{"compound": "rhombohedral Ni₂₉Ir₂O₃₂", "space_group": "R3̄m", "method": "r²SCAN+U", "shear modulus [GPa]": 97, "Young's modulus [GPa]": 250}
{"compound": "tetragonal Zn₁₆PbGe₁₅Sb₃₂", "space_group": "P4̄", "method": "HSEsol", "density [g/cm³]": 5.74, "energy above competing phases [meV/atom]": 22}
{"compound": "Na2Sr10Zn12O22(O2)", "space_group": "P1", "system": "(101) surface", "method": "r²SCAN", "remark": "perhaps lowered by a distortion", "surface energy [J/m2]": 0.81}
{"compound": "monoclinic Sc₅ZrC₄", "space_group": "C2/m", "method": "r²SCAN", "formation energy [eV/atom]": -0.67}
{"compound": "triclinic Ti₈Ge₁₆O₄₇Se", "space_group": "P1", "method": "HSE", "calculated band gap with spin-orbit coupling [eV]": 3.31, "energy above competing phases [meV/atom]": 56}
{"compound": "monoclinic SnV₂O₇", "space_group": "P2₁", "method": "r²SCAN", "formation energy [eV/atom]": -2.28}
{"compound": "monoclinic Y₉Co₈Al₇", "space_group": "Pm", "method": "r²SCAN", "magnetic moment [μB/atom]": 0.01}
{"compound": "tetragonal TaRh₅Bi₂", "space_group": "I4/mmm", "method": "r²SCAN", "density [g/cm³]": 11.75, "energy above competing phases [meV/atom]": 158, "cohesive energy [eV/atom]": 5.20, "states at Fermi level [per eV per atom]": 0.61}
{"compound": "orthorhombic HfNiB₂", "space_group": "Cmcm", "method": "r²SCAN", "bulk modulus [GPa]": 257}
{"compound": "monoclinic Co₇Si₁₈", "space_group": "C2/m", "method": "r²SCAN", "shear modulus [GPa]": 85, "Young's modulus [GPa]": 220}
{"compound": "tetragonal Zr₃Se", "space_group": "P4/nmm", "method": "r²SCAN", "volume [Å³/atom]": 22.1}
{"compound": "cubic Cu₃OCl", "space_group": "P2₁3", "method": "r²SCAN+rVV10", "magnetic moment [μB/atom]": 0.00}